| crystal | method | remark | result |
|---|---|---|---|
| TiN(100)/monoclinic Ga2O3(100) junction | r2SCAN+rVV10 | this method failed a lab check: work of separation | work of separation 2.24 J/m² |
| Ni(111)/Sr(0001) junction | r2SCAN+rVV10 | - | work of separation 2.52 J/m²; shortest distance across 2.85 Å; contact potential 2.14 eV |
| Pm-3m FeNi3(110) on P-31m Ta2N(10-10) | r2SCAN+rVV10 | - | work of separation 4.20 J/m²; shortest distance across 1.90 Å; contact potential 0.185 eV |
| Cmcm BaZnOS(010) on C2/m Ga2O3(100) | r2SCAN+rVV10 | - | work of separation 0.374 J/m²; shortest distance across 2.62 Å; interface dipole -0.628 eV |